## MgGaNO (space group Pca21), (100) surface, 14.0 Å film
r2SCAN meta-GGA results
surface energy: 1.68 J/m²

## Hf₂VN₂ (space group C2/m)
r2SCAN meta-GGA results
elastic Debye temperature: 509.9 K

## Pb8Se3Te5 (space group P2/m)
HSE12 results
theoretical band gap: 1.02 eV

## W₂Mo(001) surface (space group Cmcm), 11.1 Å film
GGA-PBEsol results
work function: 4.76 eV

## Ga₇P₆As (space group R3)
vdW-DF2 results
theoretical widest gap near the Fermi level: 1.583 eV
theoretical gap between filled and empty levels: 1.583 eV

## Sc2Ag2Al (space group Cmmm), (110) surface, 8.4 Å film
r2SCAN meta-GGA results
mean distance to the nearest neighbour: 2.780 Å
distance between the film's outermost nuclei: 6.955 Å
shortest distance between two atoms: 2.681 Å

## PdSnF₆ (space group R3̄m)
GW (G0W0@HSE06) results
theoretical band gap: 4.42 eV

## Nb₃WV₂C₆ (space group Pm), Mo dopant on a Nb site (site 3 of 3), 1 in 6
HSE06 hybrid DFT results
remark: doubtful: the cell isn't fully relaxed
density of states within about 0.4 eV of the Fermi level: 0.286 states/eV per atom

## Ca4N2ClI (space group R-3m)
r2SCAN+D3(BJ) results
theoretical widest gap near the Fermi level: 2.656 eV
theoretical gap between filled and empty levels: 2.656 eV

## Pd₄Au₃Sn₂(010) surface (space group C2/m), 4.1 Å film
r2SCAN meta-GGA results
remark: doubtful
density of states within about 0.2 eV of the Fermi level: 0.430 states/eV per atom

## AuCrTe₂(101̄0) surface (space group R3̄m), 5.7 Å film
HSE06 hybrid DFT results
magnetic moment: 0.86 μB per atom

## LaRh₄Sn₆(001) surface (space group I4̄2m), 4.8 Å film
HSE06 hybrid DFT results
work function: 4.55 eV

## MgLaPd4In2 (space group R-3m), (11-20) surface, 6.8 Å film
GGA-PBEsol results
remark: doubtful
density of states within about 0.2 eV of the Fermi level: 0.570 states/eV per atom

## Sb₂STe₂ (space group P1̄), neutral Te-site vacancy (site 1 of 3), 30-atom cell, from the pure elements
r2SCAN meta-GGA results
remark: doubtful: it includes the strain energy of another functional's geometry
formation energy: 1.10 eV

## ordered Mg₀.₅Cd₀.₅S₀.₅Se₀.₅(010) surface (space group Cm), 8.3 Å film
HSE06 hybrid DFT results
theoretical smallest direct gap: 3.218 eV

## Sn₂Si₅Ge₇ (space group P1), neutral Si antisite on the Sn site (site 1 of 2), 28-atom cell, from the pure elements
r2SCAN+rVV10 results
formation energy: -0.11 eV

## RuCd2C6N6 (space group P-31m), As substituting for N, 1 in 18
DD-RSH-CAM results
theoretical widest gap near the Fermi level: 4.592 eV
theoretical gap between filled and empty levels: 4.592 eV

## Ga₅AlN₃P₃ (space group Cm), neutral P-site vacancy (site 1 of 3), 36-atom cell
GGA-PBEsol results
density of states within about 0.4 eV of the Fermi level: 0.091 states/eV per atom

## Rh₂PtAl (space group I4̄m2), neutral Rh-site vacancy (site 2 of 2), 32-atom cell, from the pure elements
r2SCAN meta-GGA results
formation energy: 0.67 eV

## Ta₂TiC₂Si (space group I4mm), neutral Ta-site vacancy (5-fold site), 30-atom cell, from the pure elements
r2SCAN+SOC results
formation energy: 7.58 eV

## BaCu₂HfSe₄(001) surface (space group I222), 8.5 Å film
GGA-PBEsol results
surface energy: 0.23 J/m²

## Ba₆GaSb₂ (space group P31m), neutral Sb-site vacancy, 27-atom cell, from the pure elements
HSE06 hybrid DFT results
remark: doubtful: it includes the strain energy of another functional's geometry
formation energy: 3.71 eV

## IrPt₈ (space group I4/mmm)
r2SCAN+SOC results
density of states within about 0.2 eV of the Fermi level: 1.585 states/eV per atom

## YBiO2I2 (space group P4mm), sheet, 2 layers
r2SCAN+D3(BJ) results
remark: doubtful
ionization energy: 6.50 eV

## ordered In₀.₃₇₅Ga₀.₆₂₅P₀.₇₅As₀.₂₅ (space group R3m), neutral In-site vacancy (site 1 of 3), 48-atom cell
r2SCAN meta-GGA results
mean outward shift of the defect site's first shell of neighbours: -0.346 Å
largest shift of a host atom: 0.355 Å

## CuBiO2 (space group C2/m), (010) surface, 7.2 Å film
HSE06 hybrid DFT results
ionization energy: 5.33 eV

## NbRh (space group P2/m)
OFR2 results
remark: doubtful: it includes the strain energy of another functional's geometry
formation energy: -0.41 eV per atom

## Zr₆RuInSi (space group P6̄)
r2SCAN meta-GGA results
density of states within about 0.4 eV of the Fermi level: 1.020 states/eV per atom
shear modulus (Hill average): 48.70 GPa
Young's modulus (Hill average): 127.8 GPa
energy of mixing from Zr6RuSi2 and Zr6RuIn2 in the P-62m structure: -9.760 meV/atom
Poisson's ratio (Hill average): 0.312
longitudinal speed of sound in a polycrystal: 5.044 km/s

## AgCu₂(101) surface (space group I4/mmm), 10.6 Å film
HSE06 hybrid DFT results
theoretical band gap: 0.00 eV

## KBaSb (space group P63/mmc)
HSE06 hybrid DFT results
theoretical smallest direct gap: 0.979 eV
hole mass (harmonic mean over directions): 0.195 m_e

## La₂AuSb₄ (space group P4̄m2)
DFT-LDA results
density of states within about 0.4 eV of the Fermi level: 0.472 states/eV per atom

## BaCrP₂O₇ (space group P1̄), neutral O-site vacancy (site 3 of 7), 44-atom cell
r2SCAN meta-GGA results
net spin moment of the cell: 16 μB
largest spin moment on one atom: 3.308 μB